Simulation summary

Within HISS, a sheet of Hf3PtS8 is found to have an electron affinity of 4.87 eV.

Within r2SCAN, a (100) slab of La3SnSb2 (Immm, orthorhombic) (9.0 Å thick film) is found to have an electron affinity of 3.63 eV.